Calculated properties

Within PET-OMat-S (machine-learned potential), Zr5FeZn4 (P4/mmm) is found to have a formation energy of -0.26 eV per atom.